r2SCAN+U gives Ag2HfVO5 [Pna21] a calculated E<sub>g</sub>^dir of 1.32 eV.

HSE06 gives monoclinic IOPbTl [C2/m] a calculated E<sub>g</sub>^dir of 3.00 eV.

r2SCAN+rVV10 gives ErZrSbO5 [P4mm] (remark: 4f levels left out) a calculated E<sub>g</sub>^dir of 2.96 eV.

HSE06 gives orthorhombic CuHK<sub>2</sub>Mn<sub>2</sub>S<sub>4</sub> [Aem2] a calculated E<sub>g</sub>^dir of 3.17 eV.